DFT results

| Formula | Case | Theory | Remark | Electronic energy of the reactant complex relative to the isolated reactants [kJ mol⁻¹] | Electronic energy of the first transition state (Si-O bond formation) relative to the separated reactants [kJ mol⁻¹] | Electronic energy ΔE of the addition intermediate referenced to the free reactants [kJ mol⁻¹] | Electronic energy of TS2 (Si-O bond cleavage) relative to the separated reactants [kJ mol⁻¹] | Electronic energy of the product complex relative to the isolated reactants [kJ mol⁻¹] |
|---|---|---|---|---|---|---|---|---|
| aqueous cleavage of the Si-O bond of Si(CH3)(OH)2-OH (a cluster model of a low-k organosilicate) by OH⁻ | with 3 extra explicit water molecules and 1 M etchant, via an associative route | ωB97M-V/SMD//B3LYP-D4 | this method missed its lab check | -78.7 | -26.5 | -47.7 | -26.2 | -78.4 |